Computed values

rev-vdW-DF2 gives an adlayer of Me-amd on Al/Cu-terminated η2-CuAl(001) (axes b < c < a) (1.23 nm² cell, Me-amd: N,N'-dimethylacetamidinate) a work function for an areal density of 3.2 adsorbates per nm² of 2.00 eV, a Δq_Bader per adsorbate (mean, negative for electron gain) at 3.2 nm⁻² of -0.99 e, a work function for an areal density of 4.1 adsorbates per nm² of 2.23 eV and a Δq_Bader per adsorbate (mean, negative for electron gain) at 4.1 nm⁻² of -0.95 e.

RPBE on rescaled r2SCAN geometries predicts that a suspended 0.6 nm diameter [110]-oriented nanowire of cubic HfN (hafnium nitride) (Fm-3m, No. 225) (Hf4N4 per period, 8 atoms in total) (remark: this method missed its lab check on elements' work functions) has an electron work function of 3.37 eV.

RPBE//r2SCAN+rVV10 gives initially bare Ru(10-10), after adsorbing 2.2 H per nm² (0.92 nm² cell) (remark: its electronic state is in doubt; r2SCAN+rVV10 missed its lab check on level shifts; r2SCAN+rVV10's magnetism here may be an artefact) an E_vac − E_F of 4.80 eV and a modification-induced work function change, ΔΦ of 0.23 eV.